[rev-vdW-DF2] monoclinic NbCl3Br in C2/m, #12: G_H = 9.57 GPa, Hill-averaged Young's modulus = 24.45 GPa, isotropic Poisson ratio (VRH) = 0.278
[DFT-HSE06] cubic Ir4Cu3O12 in Im-3, #204, Mn_Cu, 1 in 6 (remark: doubtful: the cell isn't fully relaxed): DOS within ~0.4 eV of E_F = 0.175 states/eV per atom, DOS spin polarization near E_F = -10.96 %, net spin magnetic moment per cell = 11.46 μ_B, maximum local spin moment = 3.515 μ_B
[DFT-r2SCAN] Ti3AlO in Cmcm: cell volume per atom = 13.7 Å³ per atom
[DFT-r2SCAN] AuAsTe in C2/m, (001) surface, 19.7 Å film: DOS within ~0.2 eV of E_F = 0.231 states/eV per atom